YPSe4, Si substituting for P in a sheet, 1 in 6 by r2SCAN → unit cell dimension a 6.692 Å, length of lattice vector b 6.875 Å, thickness d from the bottommost to the topmost atom 5.544 Å, mean distance between the dopant and its 4 nearest neighbours 2.271 Å, change in the in-plane area per atom -0.399 %
K4Si2As3P in Cm by MACE-MPA-0+D3(BJ) (machine-learned potential) → shear sound speed (polycrystalline) 1.894 km/s, Θ_D (elastic) 209.2 K